Compound, Case, Theory, Remark, Quadrupole coupling C_Q of ¹⁷O [MHz]
amorphous InGaZnO4 (cooled at 270 K/ps), "O atom (bonded to 1 In, 1 Ga and 1 Zn; 3.41 Å from the defect) at interstitial H (charge -1; as a hydroxyl; nearest metals Zn at 2.4 Å, Zn at 2.5 Å, Ga at 2.5 Å, Zn at 2.9 Å and Zn at 3.1 Å)", HSE06 on r2SCAN geometries, "such values missed their lab check; a learned potential made the glass; metals trap two of the electrons, and in HSE06 such forms are almost never as stable as charge +1", 4.70